Calculated properties

compound, case, method, remark, mean length of the stretching bonds [Å]
α-cristobalite SiO2(101) with 4.9 single silanols per nm², "band of the O-H stretch of hydrogen-bonded OH bonded to Si (one mode per cell) at the reacting site after the step O-HfBr3* + NH3 → O-HfBr2(NH2)* + HBr (earlier: HfBr4 binds at O-H and loses Br as HBr), 1.6 nm² cell", HSE06-D3(BJ), the product may have lower forms, 0.986